Computed values

Sn2Au2Mg2Sr (space group R-3m) was studied in PET-MAD-S 1.6 (machine-learned potential) (remark: without LO-TO splitting), where its highest optical phonon frequency at Γ equals 252 cm-1.